HSE06 hybrid DFT gives W on Hf's site next to a vacancy of O in monoclinic HfO2 (P21/c) an Eb (Fermi level at the host's own trapped hole's level, positive means attraction) of -0.73 eV, an Eb (EF = Ev + Eg/2, positive means attraction) of -0.17 eV and an Eb (neutral pair from neutral constituents, positive means attraction) of 0.83 eV.

HSE06 hybrid DFT gives scandium substituting for hafnium adjacent to silicon substituting for hafnium in ordered Hf0.5Zr0.5O2 (Pc, monoclinic) (modeled as an ordered alloy) an Eb ((Sc_Hf-Si_Hf)[0] formed from Sc_Hf[-1] + Si_Hf[+1], positive means attraction) of 0.31 eV and an Eb ((Sc_Hf-Si_Hf)[-1] formed from Sc_Hf[-1] + Si_Hf[0], positive means attraction) of 0.10 eV.